First-principles data

Ga$_2$AlBSb$_4$ (#111) by PET-OMAD-S (machine-learned potential) → elastic constant C44 36.93 GPa, Poisson's ratio (Hill average) 0.283, Vickers hardness (empirical estimate) 4.450 GPa, longitudinal speed of sound in a polycrystal 4.256 km/s, transverse speed of sound in a polycrystal 2.342 km/s, elastic Debye temperature 263.5 K
MoVS$_3$Se (#156) by HSEsol → largest spin moment on one atom 1.092 μB
Cs$_3$KSe$_2$ (#115) by r2SCAN meta-GGA → hole mass (harmonic mean over directions) 2.108 m_e
NbSe$_2$I$_2$ (#12) by HSE06+D3 → computed band gap 1.83 eV
V2Ir3In (P4/mmm) by HSE06 hybrid DFT (remark: without LO-TO splitting) → top optical phonon 311 cm-1
GeSe$_2$ (germanium diselenide) (#141) by GGA-PBEsol (remark: without LO-TO splitting) → top optical phonon 161 cm-1
Nb3Au (Pm-3n), +3% biaxial strain in the (111) plane by HISS (remark: without LO-TO splitting) → top optical phonon 257 cm-1
Al3BN2P2 (P-4m2) by PBEsol+D3(BJ) (remark: doubtful: the gap is so narrow that the bands may be inverted) → mean electron mass 0.37 m_e
MoRu3 (Pmm2) by GGA-PBEsol → electron-phonon coupling constant λ 0.666, electrons' mean free path at 300 K 4.853 nm
InGaSSe (P63mc), +0.75% shear strain between [1-100] and [0001] by HISS → computed smallest direct gap 2.013 eV
KRbS (#131) by HSE06 hybrid DFT → computed smallest direct gap 3.066 eV
RhSn$_2$ (#225) by HISS → bulk modulus 125 GPa
RbClF (#139) by DD-r²SCANH → computed smallest direct gap 6.989 eV
Cd4SSeTe2 (P-42m) by PET-OMAD-S+D3(BJ) (machine-learned potential) → energy of formation -0.40 eV/atom
PbAl$_2$S$_4$ (#97) by HSE06 hybrid DFT → computed smallest direct gap 3.223 eV
MgCd$_3$As$_8$ (#21) by GGA-PBEsol → bulk modulus 44 GPa
MgLaNi2Sb2 (P-3m1), on the lattice of MgLaNi2As2 by GGA-PBEsol → lowest optical phonon at the zone centre (negative if imaginary) 97.62 cm⁻¹
α-ThSi2-type lanthanum digermanide (#141), +1% [001] uniaxial strain by HSE06 hybrid DFT → computed band gap 0.00 eV; vs observed: unstrained LaGe2 (ThSi2 type (tI12), I41/amd): band gap = 0 eV (a metal, no gap)
RuCoPbO$_6$ (#149) by GGA-PBEsol → transverse speed of sound in a polycrystal 2.696 km/s, elastic Debye temperature 388.6 K
Hf$_2$TiSb (#123) by r2SCAN meta-GGA → density 10.58 g/cm³, mean distance to the nearest neighbour 3.009 Å, lattice constant a 3.654 Å, lattice constant c 6.190 Å, mean distance from the Ti site to its 10 nearest neighbours 3.025 Å
Mg4BeSe2Te3 (Imm2) by GGA-PBEsol → shear modulus (Hill average) 15.69 GPa, Young's modulus (Hill average) 42.12 GPa, Poisson's ratio (Hill average) 0.342, longitudinal speed of sound in a polycrystal 4.128 km/s, transverse speed of sound in a polycrystal 2.022 km/s
orthorhombic NiBaO2 (Cmcm), +1.2% shear strain between [001] and [010] by HSE06 hybrid DFT → computed band gap 2.77 eV
Sc$_4$Nb$_4$SnGe$_3$ (#107) by r2SCAN meta-GGA → density 6.252 g/cm³, mean distance to the nearest neighbour 2.816 Å, lattice constant a 5.604 Å, lattice constant c 15.02 Å, mean distance from Ge to its 9 nearest neighbours 2.837 Å, mean distance from Sn to its 9 nearest neighbours 2.882 Å
B11 TiAg by GGA-PBEsol → phonon-limited resistivity at 300 K 10.8 μΩ cm
CaAl$_2$C$_2$ (#164), (0001) biaxial strain, ε$_∥$ = -3.6%, ε$_⊥$ = 0 by MACE-MPA-0 (machine-learned potential) → energy relative to the unstrained cell 41.44 meV/atom, mean in-plane stress, positive in tension -15.51 GPa
TiRuPdPt (Pmmm) by r2SCAN meta-GGA → volume 14.5 Å³/atom
MgCdZn$_2$S$_4$ (#111), ε$_{biax}$ = +1% in the (001) plane by r2SCAN meta-GGA → volume 21.8 Å³/atom
AgCuZnSiSe$_4$ (#82), (100) biaxial strain, ε$_∥$ = +1%, ε$_⊥$ = 0 by PBEsol+U → computed smallest direct gap 0.485 eV
tetragonal Cs2PoBrCl5 (I4mm) by r2SCAN meta-GGA → mean electron mass 0.65 m_e
Al$_4$NP$_3$ (#160) by optB88-vdW (remark: without LO-TO splitting) → top optical phonon 678 cm-1
Ta$_4$ZrVN$_6$ (#174) by GGA-PBEsol → energy of formation -1.37 eV/atom
In$_6$PSb$_5$ (#21) by r2SCAN meta-GGA (remark: without LO-TO splitting) → top optical phonon 285 cm-1